Computed values

## AgC₂Zr₃ in P6₃/mmc, hexagonal
DFT-r2SCAN results
E_form: -0.74 eV atom⁻¹